Relaxed structures from a DFT study of the reaction SiH4(g) → SiH3* + H* (dissociative adsorption) at the two atoms of one dimer (bare Si and bare Si) on clean Si(001)-2×1, strained by +1.5% in its plane

They can include metastable forms and reference structures, such as a clean host or a free molecule. Learned potentials proposed many of the starting structures, and made any amorphous part.

A slab (H36Si113), relaxed in r2SCAN+rVV10 with the first 64 atoms held:
149
Lattice="15.6054 0 0 0 15.6054 0 0 0 25" pbc="T T F"
H 1.951 0.807 6
H 5.852 0.807 6
H 9.753 0.807 6
H 13.655 0.807 6
H 1.951 3.094 6
H 5.852 3.094 6
H 9.753 3.094 6
H 13.655 3.094 6
H 1.951 4.708 6
H 5.852 4.708 6
H 9.753 4.708 6
H 13.655 4.708 6
H 1.951 6.996 6
H 5.852 6.996 6
H 9.753 6.996 6
H 13.655 6.996 6
H 1.951 8.61 6
H 5.852 8.61 6
H 9.753 8.61 6
H 13.655 8.61 6
H 1.951 10.897 6
H 5.852 10.897 6
H 9.753 10.897 6
H 13.655 10.897 6
H 1.951 12.511 6
H 5.852 12.511 6
H 9.753 12.511 6
H 13.655 12.511 6
H 1.951 14.798 6
H 5.852 14.798 6
H 9.753 14.798 6
H 13.655 14.798 6
Si 1.951 1.951 6.955
Si 5.852 1.951 6.955
Si 9.753 1.951 6.955
Si 13.655 1.951 6.955
Si 1.951 5.852 6.955
Si 5.852 5.852 6.955
Si 9.753 5.852 6.955
Si 13.655 5.852 6.955
Si 1.951 9.753 6.955
Si 5.852 9.753 6.955
Si 9.753 9.753 6.955
Si 13.655 9.753 6.955
Si 1.951 13.655 6.955
Si 5.852 13.655 6.955
Si 9.753 13.655 6.955
Si 13.655 13.655 6.955
Si 0 1.951 8.3
Si 3.901 1.951 8.3
Si 7.803 1.951 8.3
Si 11.704 1.951 8.3
Si 0 5.852 8.3
Si 3.901 5.852 8.3
Si 7.803 5.852 8.3
Si 11.704 5.852 8.3
Si 0 9.753 8.3
Si 3.901 9.753 8.3
Si 7.803 9.753 8.3
Si 11.704 9.753 8.3
Si 0 13.655 8.3
Si 3.901 13.655 8.3
Si 7.803 13.655 8.3
Si 11.704 13.655 8.3
Si 3.946 0 9.633
Si 7.76 0 9.635
Si 11.737 0 9.649
Si 3.94 3.898 9.649
Si 7.776 3.897 9.647
Si 11.751 3.903 9.635
Si 15.57 3.902 9.638
Si 3.925 7.803 9.636
Si 7.754 7.803 9.626
Si 11.735 7.803 9.649
Si 15.559 7.803 9.648
Si 3.94 11.708 9.649
Si 7.776 11.708 9.647
Si 11.751 11.702 9.635
Si 15.57 11.703 9.638
Si 15.574 0 9.656
Si 1.975 0 10.887
Si 9.737 0 10.883
Si 1.946 3.89 10.89
Si 9.773 3.902 10.883
Si 1.944 7.803 10.892
Si 9.728 7.803 10.871
Si 1.946 11.715 10.89
Si 9.773 11.704 10.883
Si 5.851 0 11.076
Si 13.651 0 11.102
Si 5.86 3.89 11.093
Si 13.659 3.907 11.08
Si 5.841 7.803 11.06
Si 13.646 7.803 11.103
Si 5.86 11.715 11.092
Si 13.659 11.698 11.079
Si 1.951 1.944 12.201
Si 9.754 1.95 12.19
Si 1.9 5.846 12.191
Si 9.746 5.854 12.177
Si 1.901 9.759 12.191
Si 9.747 9.751 12.177
Si 1.951 13.661 12.2
Si 9.754 13.656 12.191
Si 5.854 1.936 12.493
Si 13.647 1.963 12.482
Si 13.656 5.845 12.495
Si 5.886 5.859 12.457
Si 5.887 9.746 12.457
Si 13.657 9.761 12.495
Si 13.647 13.642 12.482
Si 5.854 13.67 12.492
Si 3.789 1.825 13.732
Si 7.923 1.847 13.716
Si 0.102 2.044 13.711
Si 11.587 2.062 13.719
Si 0.118 5.831 13.73
Si 3.815 5.832 13.665
Si 11.564 5.767 13.68
Si 7.93 5.978 13.721
Si 7.931 9.628 13.72
Si 0.119 9.773 13.73
Si 3.816 9.773 13.666
Si 11.566 9.839 13.681
Si 11.587 13.544 13.718
Si 0.102 13.559 13.712
Si 3.788 13.781 13.731
Si 7.922 13.759 13.718
Si 0.982 -0.001 14.439
Si 10.718 0.001 14.441
Si 2.837 3.842 14.418
Si 8.789 3.915 14.425
Si 2.788 7.803 14.384
Si 8.79 11.691 14.425
Si 2.836 11.762 14.419
Si 10.756 7.803 14.585
Si 0.595 7.802 14.989
Si 3.21 -0.001 15.15
Si 8.492 0.001 15.127
Si 0.63 3.917 15.08
Si 11.014 3.927 15.102
Si 0.63 11.685 15.081
Si 11.015 11.68 15.103
Si 8.431 7.803 15.21
H 13.464 6.577 16.166
H 13.449 9.06 16.207
H 11.381 7.803 16.285
Si 12.877 7.806 16.73
H 12.791 7.779 18.206
